Simulation summary

ordered Sn0.5Si2.5N4 [F-43m, cubic] was studied in HSE06, where its elastic constant C44 equals 279.9 GPa, its Poisson's ratio (Hill average) equals 0.226, its Vickers hardness (empirical estimate) equals 30.14 GPa, its longitudinal speed of sound in a polycrystal equals 10.72 km/s, its transverse speed of sound in a polycrystal equals 6.375 km/s and its elastic Debye temperature equals 1012 K.

AgCd2GaSe4 [Cm] (-1% biaxial strain in the (010) plane) was studied in GGA-PBEsol, where its energy relative to the unstrained cell equals 1.273 meV/atom and its mean in-plane stress, positive in tension equals -0.681 GPa.

CoO6Sc2V [R3, rhombohedral] was studied in r²SCAN, where its volume equals 10.7 Å³/atom.

Within SevenNet-l3i5 (machine-learned potential), MnNbTa [Imma, orthorhombic] is found to have a formation energy of 0.01 eV/atom.